Computed values

RbK2LuBr6 (R3) by optB88-vdW -> E_form -2.11 eV atom⁻¹